formula; symmetry; functional; elastic tensor component C46 [GPa]
Ag3F5; C2/m; DFT (r2SCAN); -3.4